DFT results

Ca2RuO6H3 (space group R3, no. 146) | HSE06 | calculated minimum direct band gap: 3.07 eV
AlNiNb6 (2 1 0) (space group Pm-3, no. 200) | r2SCAN | γ_surf: 2.29 J m-2